Compound	Method	Remark	Deepest-site energy with respect to the adsorbed atom on the undefected layer [eV]
one Cl atom on unsupported defective graphene (single C vacancy)	rev-vdW-DF2 on r2SCAN+rVV10 geometries	barely checked against measurements	-2.23